formula	symmetry	case	functional	remark	result
SnIr₄Sr₂Sb₃	P4̄m2, No. 115	neutral vacancy on the strontium sublattice, relative to the pure elements, supercell of 30 atoms	HSE06	doubtful: it includes the strain energy of another functional's geometry	formation enthalpy 3.72 eV
Hf4ZrSe5Te5	P3m1	neutral Hf vacancy (site 2 of 4), 45-atom cell	HSE06+D3(BJ)	-	near-Fermi-level density of states (DOS, window half-width ≈ 0.4 eV) 0.107 states/eV per atom
MgPb2I6	C2/m	-	SCAN+rVV10	-	conduction-band effective mass 0.42 m_0
NbTi	P4/nmm, No. 129	(0 0 1) facet, 19.3 Å slab	r2SCAN+rVV10	doubtful: it includes the strain energy of another functional's geometry	surface energy 1.87 J/m^2